Task: estimate the r2SCAN+rVV10 result for NaGe2HO (P-3m1).
Answer: density-of-states mass of the electrons 0.21 mₑ, electron mass in the lightest direction 0.07 mₑ, electron mass in the heaviest direction 2.74 mₑ, electrons' distance to the next band at their edge 0.11 eV, density-of-states mass of the holes 1.48 mₑ and hole mass in the lightest direction 0.34 mₑ

Q: What does DD-r2SCANH with spin-orbit coupling give for Sr3O2(O2) (C2/m)?
A: The computed band gap is 6.40 eV.

Q: What does r2SCAN give for VRuAs (Pnma)?
A: The net moment is 0.00 μB per atom.

Q: What does PBEsol give for Ti2CN (R-3m)?
A: The energy of formation is -1.45 eV per atom.

Q: What does G0W0@r2SCAN give for MgTiCl6 (R3)?
A: The computed band gap by G0W0 to which the spectrum is moved is 4.44 eV and the computed band gap by G0W0 is 4.44 eV.

Task: estimate the r2SCAN result for VO2F (vanadium dioxide fluoride) (Pc) (ISPIN = 1).
Answer: volume 12.8 Å³ per atom

Task: estimate the DD-RSH-CAM with spin-orbit coupling result for K3InP2 (Ibam).
Answer: computed excess of the least direct gap over the band gap by DD-RSH-CAM 0.02 eV

Q: What does r2SCAN+rVV10 give for Ba2NbO3F2 (I4mm)?
A: The net moment is 0.00 μB per atom.

Q: What does r2SCAN+rVV10 give for PtBe12 (I4/mmm)?
A: The volume is 8.4 Å³ per atom.

Task: estimate the PBEsol result for LiIn (Pm-3m).
Answer: net moment 0.00 μB per atom

Task: estimate the r2SCAN result for TlBiSe2 (thallium bismuth diselenide) (R-3m).
Answer: volume 30.2 Å³ per atom

Task: estimate the HSE06 result for FePS (P21/c).
Answer: computed least direct gap 2.29 eV